DFT results

1. reaction CCHCHCHCHCC* + O* → CCHCHCCHCC* + OH* on the Ru(10-15) surface: rev-vdW-DF2 (remark: the barrier may be far too high, as the path may not begin at the reactant's lowest pose) C-H distance in the transition state (breaking bond) 1.43 Å, H-O distance in the transition state (forming bond) 1.23 Å, magnitude of the transition state's imaginary frequency (rigid slab) 1477 cm-1, net Bader charge on the adsorbate in the transition state -2.20 e, zero-point correction to the forward barrier -0.21 eV
2. the reaction Rh(MeCp)(chd)* + O* → Rh(cyclo[CH2CHCHCHCHCH])(MeCp)* + OH* on Rh(111), chd: 1,3-cyclohexadiene: rev-vdW-DF2 C-H distance in the transition state (breaking bond) 1.31 Å, H-O distance in the transition state (forming bond) 1.32 Å, magnitude of the transition state's imaginary frequency (rigid slab) 1147 cm-1, net Bader charge on the adsorbate in the transition state -0.39 e, zero-point correction to the forward barrier -0.13 eV
3. reaction Ir(EtCp)(cod)* → Ir(cyclo[CCH2CH2CHCHCH2CH2CH])(EtCp)* + H* on Ir(111), cod: 1,5-cyclooctadiene: rev-vdW-DF2 C-H distance in the transition state (breaking bond) 1.68 Å, magnitude of the transition state's imaginary frequency (rigid slab) 832 cm-1, net Bader charge on the adsorbate in the transition state 0.23 e, zero-point correction to the forward barrier -0.23 eV
4. reaction CH3C(CH3)N* + O* → CH3C(CH2)N* + OH* on the Mo(110) surface: rev-vdW-DF2 C-H distance in the transition state (breaking bond) 1.51 Å, H-O distance in the transition state (forming bond) 1.14 Å, magnitude of the transition state's imaginary frequency (rigid slab) 922 cm-1, net Bader charge on the adsorbate in the transition state -1.86 e, zero-point correction to the forward barrier -0.12 eV